Simulation summary

A Zn atom (bonded to 5 O; to 4 O without the defect; 3.97 Å from the defect) at an O vacancy (charge +2; the missing O was bonded to 3 In; nearest metals In at 2.1 Å, In at 2.2 Å, In at 2.2 Å, Zn at 3.0 Å and In at 3.2 Å) in amorphous-phase InGaZnO4 was studied in HSE06 on r2SCAN geometries (remark: such values missed their lab check; a learned potential made the glass), where its zinc-67 quadrupolar coupling C_Q equals -16.7 MHz.